First-principles data

* dried amorphous SiO2, with strained, exposed Si and 1.4 free OH per nm², C atom (bonded to 3 H and Al; C-Al 1.94 Å) of intact adsorbed AlMe2(OiPr), coverage 0.69 per nm²: r²SCAN+rVV10 (remark: one small patch, and a learned potential made the glass; the surface is metastable, as it has a lower form; at best metastable, as a reacted form is lower) shortest bond length C-H 1.09 Å, longest bond length C-H 1.10 Å, height above the adsorbate-free surface's top heavy atom -1.2 Å